Computed values

r2SCAN+rVV10 gives the reaction Cl* + Hf(OtBu)4 → OtBu* + HfCl(OtBu)3 (Hf(OtBu)4 = tetrakis(tert-butoxo)hafnium) on chlorinated monoclinic HfO2(-111), with 2.3 terminal Cl and 6.9 bridging Cl per nm² (1.31 nm² cell) (remark: not checked against measurements; includes the strain of a crowded layer) a reaction energy (from the separated reactants to the adsorbed products) of -1.04 eV, a reaction energy (from the separated reactants to the separated products) of -0.36 eV and a desorption energy of the gaseous product of 0.68 eV.